DFT results

Formula  Space group  Functional  Result
TiLiCsF6  Pbcn  r2SCAN shifted to the HSE06 gap  RI at 589 nm (along a) 1.54; nb(589 nm) 1.53; nc(589 nm) 1.52
TiF4  P-1  HSE06  calculated smallest valence-to-conduction band separation at the same k-point 7.37 eV; calculated band gap with SOC 7.35 eV